Simulation summary

r2SCAN+rVV10 gives SrZrO3 perovskite with combined Bi_Sr and K_Sr substitution (1 and 1 per 8 f.u.) (stress-free P1 structure, lowest-energy arrangement identified) (remark: not checked against measurements; functionals give different space groups) an average bond length at the Zr sites of 2.097 angstrom, a smallest nearest-neighbor distance around Zr of 2.031 angstrom, an effective coordination number of Zr of 6, a greatest distance of any Zr atom from its ideal site of 0.12 angstrom and a greatest distance of any O atom from its ideal site of 0.56 angstrom.
r2SCAN+rVV10 predicts that perovskite CaTiO3 with 2 Ca replaced by Sr and 2 Ti by Zr in a supercell of 8 formula units (one quasi-random supercell, relaxed to zero stress, SG Cc) (remark: not checked against measurements) has an average bond length at the Zr sites of 2.069 angstrom, a smallest nearest-neighbor distance around Zr of 2.018 angstrom, an effective coordination number of Zr of 6, a greatest distance of any Zr atom from its ideal site of 0.08 angstrom and a greatest distance of any O atom from its ideal site of 0.58 angstrom.
r2SCAN+rVV10 gives the 180° domain wall on (010) in polar orthorhombic (Pca21) Zr0.875Ce0.125O2 (with the tetragonal pattern kept and the polar layers in register, one random arrangement of 216 sites) a mean bond distance around Zr atoms in the domain interior of 2.166 angstrom, a mean bond distance around Ce atoms in the domain interior of 2.287 angstrom, a d_mean(Zr) at the domain wall of 2.216 angstrom and a d_mean(Ce) at the domain wall of 2.343 angstrom.